Calculated properties

[LAK on r²SCAN geometries] non-crystalline Ga-Zn oxide of metal composition Ga:Zn = 5:1, O atom (bonded to 3 Ga; 3.17 Å from the defect) at interstitial H (charge -1; as H on metal; nearest metals Ga at 1.7 Å, Zn at 1.7 Å, Ga at 3.0 Å, Ga at 3.1 Å and Ga at 3.2 Å) (remark: such values missed their lab check; a learned potential made the glass; usually not the lowest form at this charge; includes a lasting rearrangement of the glass): C_Q (e²qQ/h) of ¹⁷O = 4.66 MHz
[HSE06 on r²SCAN geometries] amorphous InGaZnO_x (In/Ga/Zn molar ratio 2/3/1), O atom (bonded to 2 In and 2 Zn; 3.52 Å from the defect) at interstitial H (charge +1; as a hydroxyl; nearest metals Ga at 2.6 Å, Ga at 2.6 Å, In at 2.7 Å, Zn at 2.8 Å and Ga at 2.8 Å) (remark: such values missed their lab check; a learned potential made the glass; includes a lasting rearrangement of the glass): C_Q (e²qQ/h) of ¹⁷O = -1.96 MHz
[LAK on r²SCAN geometries] amorphous InGaZnO_x (In/Ga/Zn molar ratio 1/3/6), O atom (bonded to 2 Ga and 1 Zn at 1.85 to 1.96 Å), quenched structure 5, no defects (remark: such values missed their lab check; a learned potential made the glass): C_Q (e²qQ/h) of ¹⁷O = 4.30 MHz
[LAK on r²SCAN geometries] amorphous InGaZnO4, O atom (bonded to 1 In, 1 Ga and 1 Zn; 3.06 Å from the defect) (the higher in coupling of 2 such) at an O vacancy holding one H (charge -1; as H on metal; the missing O was bonded to 2 In and 2 Zn; nearest metals Zn at 1.8 Å, Zn at 2.0 Å, In at 2.1 Å, In at 2.6 Å and Zn at 3.8 Å) (remark: such values missed their lab check; a learned potential made the glass; it may ionize in a larger cell; metals trap two of the electrons, and in HSE06 such forms are almost never as stable as charge +1): C_Q (e²qQ/h) of ¹⁷O = 4.73 MHz